{"formula": "monoclinic (P21/c) ZrO2 with Co on 6.25% of the cation sites and compensating vacancies on 3.12% of the O sites", "case": "stress-free, one quasi-random Zr30Co2O62 cell", "xc": "r²SCAN+rVV10", "remark": "not checked against measurements", "total energy difference with respect to the polar Pca2_1 polymorph [meV per formula unit]": -39.7}
{"formula": "monoclinic ZrO₂ (P21/c) with compensating vacancies on 3.12% of the O sites and 12.5 cat.% Y successively filling adjacent cation planes perpendicular to the b axis of the polar phase", "case": "stress-free, Zr28Y4O62 cell", "xc": "r²SCAN+rVV10", "remark": "not checked against measurements; the polar phase is strongly distorted", "total energy difference with respect to the polar Pca2_1 polymorph [meV per formula unit]": 0.2}
{"formula": "vacancy-compensated Al-doped Hf₀.₅Zr₀.₅O₂ (monoclinic, P21/c) with 12.5% Al on cation sites and 3.12% vacancies on O sites", "case": "stress-free, one quasi-random Hf14Zr14Al4O62 cell", "xc": "HSE06 on r²SCAN+rVV10 geometries", "remark": "not checked against measurements; the polar phase is strongly distorted; a more distorted form of the stress-free polar phase is lower", "total energy difference with respect to the polar Pca2_1 polymorph [meV per formula unit]": -71.1}
{"formula": "vacancy-compensated Nd-doped HfO₂ (monoclinic, P21/c) with 6.25% Nd on cation sites and 1.56% vacancies on O sites", "case": "stress-free, one quasi-random Hf30Nd2O63 cell", "xc": "DFT-r2SCAN", "remark": "not checked against measurements", "total energy difference with respect to the polar Pca2_1 polymorph [meV per formula unit]": -37.2}
{"formula": "non-polar orthorhombic (Pbcn) HfO2 with Zr on 75% of the cation sites, with the dopants filling adjacent cation planes in turn, normal to the polar phase's a axis", "case": "stress-free, Zr24Hf8O64 cell", "xc": "HSE06 on r²SCAN+rVV10 geometries", "remark": "not checked against measurements", "total energy difference with respect to the polar Pca2_1 polymorph [meV per formula unit]": 31.6}
{"formula": "La/Nb-codoped ZrO₂ in the antipolar Pbca phase, 12.5 cation% La and 12.5 cation% Nb", "case": "stress-free, one quasi-random Zr24La4Nb4O64 cell", "xc": "DFT-PBEsol", "remark": "not checked against measurements; the polar phase is strongly distorted", "total energy difference with respect to the polar Pca2_1 polymorph [meV per formula unit]": 4.6}
{"formula": "manganese-doped tetragonal ZrO₂ (space group P42/nmc) with Mn on 6.25% of its cation sites and compensating vacancies on 3.12% of its O sites", "case": "stress-free, one quasi-random Zr30Mn2O62 cell", "xc": "DFT-PBEsol", "remark": "the same calculation in r2SCAN+rVV10 missed its lab check", "total energy difference with respect to the polar Pca2_1 polymorph [meV per formula unit]": -8.4}
{"formula": "manganese-doped tetragonal HfO₂ (space group P42/nmc) with Mn on 9.38% of its cation sites and compensating vacancies on 4.69% of its O sites", "case": "stress-free, one quasi-random Hf29Mn3O61 cell", "xc": "HSE06 on r²SCAN+rVV10 geometries", "remark": "the same calculation in r2SCAN+rVV10 missed its lab check; the polar phase is strongly distorted; the tetragonal cell is distorted, and is tetragonal only on average", "total energy difference with respect to the polar Pca2_1 polymorph [meV per formula unit]": -8.9}
{"formula": "gadolinium and niobium co-doped HfO₂, monoclinic P21/c polymorph, 6.25% and 6.25% of cation sites respectively", "case": "stress-free, one quasi-random Hf28Gd2Nb2O64 cell", "xc": "DFT-PBEsol", "remark": "not checked against measurements", "total energy difference with respect to the polar Pca2_1 polymorph [meV per formula unit]": -50.3}
{"formula": "t-phase (P42/nmc) Hf₀.₅Zr₀.₅O₂ with Gd and Sc dopants on 3.12% and 3.12% of the cation sites and compensating vacancies on 1.56% of the O sublattice", "case": "stress-free, one quasi-random Hf15Zr15GdScO63 cell", "xc": "DFT (LDA)", "remark": "the same calculation in r2SCAN+rVV10 missed its lab check", "total energy difference with respect to the polar Pca2_1 polymorph [meV per formula unit]": 6.5}
{"formula": "(La, Sc)-codoped Pbcn HfO₂ with 6.25% La and 6.25% Sc on the cation sublattice and 3.12% compensating vacancies on the O sublattice", "case": "stress-free, one quasi-random Hf28La2Sc2O62 cell", "xc": "r²SCAN+rVV10", "remark": "not checked against measurements", "total energy difference with respect to the polar Pca2_1 polymorph [meV per formula unit]": 72.2}
{"formula": "t-phase (P42/nmc) Hf₀.₅Zr₀.₅O₂ with Ge dopants on 3.12% of cation sites and non-charge-compensating vacancies on 3.12% of O sites", "case": "stress-free, one quasi-random Zr16Hf15GeO62 cell", "xc": "HSE06 on r²SCAN+rVV10 geometries", "remark": "the same calculation in r2SCAN+rVV10 missed its lab check", "total energy difference with respect to the polar Pca2_1 polymorph [meV per formula unit]": 28.7}